Calculated properties

crystal & symmetry & method & reflectance dip wavelength [nm] & reflectance at the local minimum of the reflection spectrum [%] \\
\hline
tetragonal SrIrGe$_{2}$Si & I4mm & DFT-r2SCAN & 460 & 41 \\